Q: What does r2SCAN+D4 give for a neutral As monovacancy (site 4 of 5) in tetragonal In3GaAs4 (P-4m2, No. 115) (32-atom cell, μ_i = μ_i(pure element)) (remark: doubtful: it includes the strain energy of another functional's geometry)?
A: The formation energy is 2.58 eV.

Task: estimate the PBEsol result for neutral Ni on the Pt site in hexagonal YPt2Ni3 (P6/mmm, No. 191) (36-atom cell, μ_i = μ_i(pure element)).
Answer: formation energy 0.70 eV

Task: estimate the MS-PBEl result for a neutral W monovacancy (site 1 of 2) in orthorhombic TiNbW2N4 (Pmm2, No. 25) (32-atom cell, μ_i = μ_i(pure element)) (remark: doubtful: it includes the strain energy of another functional's geometry).
Answer: formation energy -0.40 eV

Task: estimate the HSE06 result for a neutral Se monovacancy (next to 1 In and 2 Sb) in a sheet of InSbSe3 (20-atom cell, μ_i = μ_i(pure element)) (remark: doubtful: it includes the strain energy of another functional's geometry).
Answer: formation energy 1.77 eV

Q: What does PBEsol give for a neutral Ac monovacancy in a sheet of Ac2SiBr2 (35-atom cell, μ_i = μ_i(pure element))?
A: The formation energy is 5.03 eV.

Task: estimate the MACE-MPA-0 (machine-learned potential) result for a neutral Zn monovacancy (site 4 of 4) in monoclinic Mg2Zn4S3Se3 (Cm, No. 8) (24-atom cell, μ_i = μ_i(pure element)).
Answer: formation energy 3.28 eV

Q: What does PET-OMAD-S (machine-learned potential) give for a neutral In monovacancy in cubic Sc6In2N (Fm-3m, No. 225) (36-atom cell, μ_i = μ_i(pure element))?
A: The formation energy is 3.65 eV.

Q: What does r2SCAN+D4 give for a neutral In vacancy (next to 4 P) in In2NP (Pmm2) (24-atom cell, from the pure elements) (remark: doubtful: it includes the strain energy of another functional's geometry)?
A: The formation energy is 2.61 eV.

Task: estimate the PET-MAD-S 1.6 (machine-learned potential) result for a neutral Pt monovacancy (site 3 of 3) in tetragonal Pt5Pd (P4/mmm, No. 123) (Pt-rich environment, 24 atoms per supercell).
Answer: formation energy 0.81 eV

Task: estimate the MACE-MPA-0 (machine-learned potential) result for a neutral K monovacancy in rhombohedral K3AuSe2 (R-3c, No. 167) (24-atom cell, μ_i = μ_i(pure element)).
Answer: formation energy 1.87 eV

Q: What does LDA give for neutral Zn on the Te site (site 5 of 5) in trigonal Mg2Zn4SeTe5 (P3m1, No. 156) (36-atom cell, μ_i = μ_i(pure element)) (remark: doubtful: it includes the strain energy of another functional's geometry)?
A: The formation energy is 5.04 eV.

Q: What does HSE06 give for neutral Au on the Hf site in hexagonal HfAuAl (P-6m2, No. 187) (36-atom cell, μ_i = μ_i(pure element)) (remark: doubtful: it includes the strain energy of another functional's geometry)?
A: The formation energy is 1.48 eV.

Task: estimate the r2SCAN result for a neutral Y self-interstitial in tetragonal YZnGa5 (P4/mmm, No. 123) (28-atom cell, μ_i = μ_i(pure element)).
Answer: formation energy -2.80 eV

Task: estimate the PBEsol result for a neutral Sr vacancy in Sr2RuCoSi2 (P-4m2) (24-atom cell, from the pure elements).
Answer: formation energy 2.37 eV

Task: estimate the r2SCAN+rVV10 result for a neutral S vacancy (next to 3 Mn) in Mn2SnS6 (C2/m) (27-atom cell, from the pure elements).
Answer: formation energy 1.42 eV

Task: estimate the HSE06 result for a neutral Tl monovacancy in orthorhombic CaTl2O4 (Cmcm, No. 63) (42-atom cell, μ_i = μ_i(pure element)) (remark: doubtful: it includes the strain energy of another functional's geometry).
Answer: formation energy 6.24 eV

Q: What does HSE06 give for a neutral Cu-on-U antisite in UCu5 (F-43m) (24-atom cell, U-rich) (remark: doubtful: it includes the strain energy of another functional's geometry)?
A: The formation energy is -4.75 eV.

Task: estimate the HSE06 result for a neutral Ga monovacancy (5-fold site) in tetragonal LaIrPdGa2 (P4/nmm, No. 129) (30-atom cell, μ_i = μ_i(pure element)) (remark: doubtful: it includes the strain energy of another functional's geometry).
Answer: formation energy 1.94 eV

Task: estimate the r2SCAN result for a neutral La monovacancy (20-fold site) in rhombohedral La3Ag2Al7 (R-3m, No. 166) (48-atom cell, μ_i = μ_i(pure element)).
Answer: formation energy 3.47 eV

Q: What does r2SCAN give for neutral S on the Se site in triclinic CdAl2S3Se (P1, No. 1) (35-atom cell, μ_i = μ_i(pure element))?
A: The formation energy is -0.37 eV.

Q: What does SOGGA give for a neutral Ba monovacancy (8-fold site) in rhombohedral Ba6Ni5O15 (R32, No. 155) (26-atom cell, μ_i = μ_i(pure element)) (remark: doubtful: it includes the strain energy of another functional's geometry)?
A: The formation energy is 6.67 eV.

Task: estimate the PBEsol result for a neutral Te monovacancy (site 1 of 2) in hexagonal BaMo6Te6 (P-6, No. 174) (26-atom cell, μ_i = μ_i(pure element)).
Answer: formation energy 2.56 eV

Q: What does BLYP give for neutral Hf on the Sb site in tetragonal HfTiSb (P4/nmm, No. 129) (24-atom cell, μ_i = μ_i(pure element)) (remark: doubtful: it includes the strain energy of another functional's geometry)?
A: The formation energy is 2.71 eV.

Q: What does r2SCAN give for a neutral Se-on-Sn antisite in Ag3SnSe3 (R-3) (28-atom cell, from the pure elements)?
A: The formation energy is 2.07 eV.